First-principles data

Q: What does HSE06 hybrid DFT give for C4H7BrClNS2 in Cc?
A: The cell volume per atom is 14.9 Å3/atom.

Q: What does MACE-MPA-0 (machine-learned potential) give for Pd2CuSn in P4/mmm?
A: The formation energy from the elements is -0.35 eV/atom.